Computed values

Compound & Space group & Theory & Result \\
\hline
barium zinc oxysulfide & P3m1 & r2SCAN shifted to the HSE06 gap & refractive index at long wavelengths 2.12; electronic permittivity 4.47; refractive index at 589 nm 2.19; birefringence at long wavelengths 0.178; birefringence at 589 nm 0.217; Abbe number 19 \\
Y2OTe2 & C2/m & r2SCAN+rVV10 & nearest neighbours (Y–O) 2.29 Å; nearest neighbours (Y–Te) 3.04 Å \\